Calculated properties

Experimentally, unstrained Ag2CO3 (monoclinic, P21/m) has a band gap of 2.5 eV. At the HSE06 level, monoclinic Ag2CO3 ((010) biaxial strain, ε = -0.75%) shows a computed band gap E_g of 2.01 eV.